A suspended 0.47 nm diameter [010]-oriented nanowire of iridium monosilicide (Pnma, #62) (4 atoms per unit cell, composition Ir2Si2, T = 300 K, transport along the wire axis) was studied in RPBE on rescaled r²SCAN geometries (remark: not checked against measurements), where its ballistic conductance equals 1.41 G₀, its ballistic conductance per cross-sectional area equals 0.615 ×10¹⁵ S/m², its ratio to the bulk's ballistic conductance per area equals 0.910 and its ratio to the bulk's conductivity (at the same constant relaxation time) equals 1.49.

A suspended 0.45 nm diameter [100]-oriented nanowire of platinum silicide (Pnma, #62) (6 atoms per unit cell, composition Pt3Si3, T = 300 K, transport along the wire axis) was studied in PBEsol on rescaled r²SCAN geometries (remark: not checked against measurements; partly reconstructed from the ideal cut), where its ballistic conductance (Fermi level shifted by -0.2 eV) equals 0.545 G₀, its ballistic conductance (Fermi level shifted by -0.1 eV) equals 0.0244 G₀, its ballistic conductance (Fermi level shifted by +0.1 eV) equals 0.0225 G₀ and its ballistic conductance (Fermi level shifted by +0.2 eV) equals 0.526 G₀.

A suspended 0.95 nm diameter [111]-oriented nanowire of aluminum (Fm-3m, #225) (31 atoms per unit cell, T = 300 K, transport along the wire axis) was studied in PBEsol on rescaled r²SCAN geometries (remark: not checked against measurements), where its ballistic conductance (Fermi level shifted by -0.2 eV) equals 6.94 G₀, its ballistic conductance (Fermi level shifted by -0.1 eV) equals 7.09 G₀, its ballistic conductance (Fermi level shifted by +0.1 eV) equals 10.5 G₀ and its ballistic conductance (Fermi level shifted by +0.2 eV) equals 8.40 G₀.

Within r2SCAN, a suspended 1.24 nm diameter [110]-oriented nanowire of iridium (Fm-3m, #225) (23 atoms per unit cell, T = 300 K, transport along the wire axis) (remark: not checked against measurements; magnetic here, unlike the bulk, perhaps spuriously; functionals differ widely on its moments; its moments gain little, and may vanish with more k-points; a lower magnetic state may have been missed) is found to have a ballistic conductance (Fermi level shifted by -0.2 eV) of 25.8 G₀, a ballistic conductance (Fermi level shifted by -0.1 eV) of 26.2 G₀, a ballistic conductance (Fermi level shifted by +0.1 eV) of 27.0 G₀ and a ballistic conductance (Fermi level shifted by +0.2 eV) of 25.7 G₀.

A suspended 0.98 nm diameter [2-1-10]-oriented nanowire of cobalt (P63/mmc, #194) (18 atoms per unit cell, T = 300 K, transport along the wire axis) was studied in r²SCAN on rescaled PBEsol geometries (remark: not checked against measurements; a lower magnetic state may have been missed), where its ballistic conductance (Fermi level shifted by -0.2 eV) equals 12.4 G₀, its ballistic conductance (Fermi level shifted by -0.1 eV) equals 12.4 G₀, its ballistic conductance (Fermi level shifted by +0.1 eV) equals 13.5 G₀ and its ballistic conductance (Fermi level shifted by +0.2 eV) equals 13.2 G₀.

Within PBEsol + non-self-consistent spin-orbit coupling on rescaled r²SCAN geometries, a suspended 0.8 nm diameter [100]-oriented nanowire of tungsten disilicide (I4/mmm, #139) (12 atoms per unit cell, composition W4Si8, T = 300 K, transport along the wire axis) (remark: not checked against measurements) is found to have a ballistic conductance of 2.73 G₀, a ballistic conductance per cross-sectional area of 0.422 ×10¹⁵ S/m², a ratio to the bulk's ballistic conductance per area of 3.22 and a ratio to the bulk's conductivity (at the same constant relaxation time) of 1.36.

A suspended 0.96 nm diameter [110]-oriented nanowire of rhodium (Fm-3m, #225) (14 atoms per unit cell, T = 300 K, transport along the wire axis) was studied in RPBE on rescaled r²SCAN geometries (remark: not checked against measurements; functionals differ widely on its moments), where its ballistic conductance (Fermi level shifted by -0.2 eV) equals 17.5 G₀, its ballistic conductance (Fermi level shifted by -0.1 eV) equals 14.7 G₀, its ballistic conductance (Fermi level shifted by +0.1 eV) equals 17.4 G₀ and its ballistic conductance (Fermi level shifted by +0.2 eV) equals 15.3 G₀.

Within PBEsol on rescaled r²SCAN geometries, a suspended 0.98 nm diameter [100]-oriented nanowire of tantalum phosphide (I41md, #109) (16 atoms per unit cell, composition Ta8P8, T = 300 K, transport along the wire axis) (remark: not checked against measurements) is found to have a ballistic conductance of 2.20 G₀, a ballistic conductance per cross-sectional area of 0.228 ×10¹⁵ S/m², a ratio to the bulk's ballistic conductance per area of 4.47, a ratio to the bulk's conductivity (at the same constant relaxation time) of 1.39 and a share of the ballistic conductance in the majority spin channel of 74 %.